Pt on a ZrO2 substrate / r²SCAN with HSE06 band edges (remark: a learned potential made the glass; doubtful) / hole barrier 2.821 eV